ScNi₅P₂ [Immm, #71]; r2SCAN; formation energy from the elements: -0.71 eV per atom
Ca₅Ni₁₅B₄ [P6₃/mmc, #194]; r2SCAN; average Bader volume of Ca: 12.3 Å^3; average Bader volume of Ni: 14.1 Å^3; average Bader volume of B: 7.9 Å^3